[DFT-r2SCAN] RuAsSe [P213, no. 198]: net magnetization = 0.2 Bohr magnetons per atom
[r²SCAN+U fit to orders] Ac2NiMnO6 [R-3, no. 148], transition: Curie: mean-field TC from exchange constants fitted to the energies of magnetic configurations = 496 K, θCW (fit to energies of magnetic configurations) = 461 K, width of the magnon spectrum from mapping the energies of magnetic orders onto a spin model = 238 meV, spin-wave stiffness D from energy mapping = 191 meV Å²
[DFT-r2SCAN] Na2Bi2Ga2O7 [P-3]: net magnetization = 0.0 Bohr magnetons per atom
[r²SCAN+U] RbFeO2 [P6322, no. 182]: net magnetization = 0.0 Bohr magnetons per atom
[r²SCAN+rVV10] Cs4FeSe2I2 [Immm, no. 71]: maximum local moment m_max = 3.10 μ_B, magnetization = 0.00 T, lowest energy among non-FM spin configurations, referenced to FM = -363 meV per magnetic atom
[DFT-r2SCAN] Ba2SrCl6 [Immm, no. 71]: formation enthalpy = -2.9 eV atom⁻¹
[DFT-r2SCAN] Ca4Cu5O10 [C2/m] (remark: the magnetic order is undecided): maximum local moment m_max = 0.61 μ_B, magnetization = 0.05 T, magnitude of the spin polarisation P at the Fermi energy = 2 %, lowest energy among non-FM spin configurations, referenced to FM = -1 meV per magnetic atom
[DFT-HSE06] MgBe2O3 [Cmc21]: net magnetization = 0.0 Bohr magnetons per atom
[DFT-r2SCAN] Lu13Ni2Ga3 [Immm, no. 71], NM calculation: formation enthalpy = -0.3 eV atom⁻¹
[DFT-PBE] BaB2O3F2 [P63cm, no. 185]: formation enthalpy = -2.9 eV atom⁻¹
[DFT-PBE] BiInS3 [Pnma]: calculated density = 5.51 g/cm^3, decomposition energy ΔEd (compound minus competing phases) = -2 meV/atom, crystal binding energy relative to isolated atoms = 3.27 eV atom⁻¹
[DFT-r2SCAN] BaSe2 [C2/c]: calculated density = 4.84 g/cm^3, decomposition energy ΔEd (compound minus competing phases) = -5 meV/atom, crystal binding energy relative to isolated atoms = 3.99 eV atom⁻¹ [experiment: density 4.94 g/cm³ (ThC2 type, X-ray diffraction)]
[DFT-HSE06] NaCdP [P63/mmc, no. 194]: mean atomic volume = 23 A^3/atom
[r²SCAN+U] FeHPO3 [P-1, no. 2] (remark: the magnetic order is undecided): maximum local moment m_max = 3.37 μ_B, magnetization = 0.00 T, lowest energy among non-FM spin configurations, referenced to FM = 0.0 meV per magnetic atom
[DFT-PBE] LiSbF6 [P-31c, no. 163]: mean atomic volume = 14 A^3/atom
[DFT-PBE] K2PdO2 [Immm, no. 71]: formation enthalpy = -1.0 eV atom⁻¹
[DFT-r2SCAN] Tc2OsC [P-6m2]: mean atomic volume = 12 A^3/atom
[DFT-HSE06] CsLuS2 [R-3m, no. 166]: calculated Eg (direct) = 3.78 eV
[HSEsol] Cs3Sn3SiCl13 [Pm]: calculated Eg (direct) = 3.12 eV, bandgap calculated with spin–orbit coupling (SOC) = 3.03 eV, calculated density = 2.83 g/cm^3, decomposition energy ΔEd (compound minus competing phases) = 19 meV/atom
[DFT-r2SCAN] Hf2Mn3Fe [P63/mmc, no. 194]: maximum local moment m_max = 2.94 μ_B, magnetization = 0.53 T, magnitude of the spin polarisation P at the Fermi energy = 1 %, lowest energy among non-FM spin configurations, referenced to FM = -84.4 meV per magnetic atom
[DFT-r2SCAN] HfTi3C4 [Cmmm]: mean atomic volume = 11 A^3/atom
[r²SCAN+rVV10] LiCa3Mg [R3m, no. 160]: net magnetization = 0.0 Bohr magnetons per atom
[DFT-r2SCAN] Sr2NiH4 [P-3m1, no. 164]: net magnetization = 0.0 Bohr magnetons per atom
[DFT-r2SCAN] Sc2Ni2Si [Immm, no. 71]: formation enthalpy = -0.7 eV atom⁻¹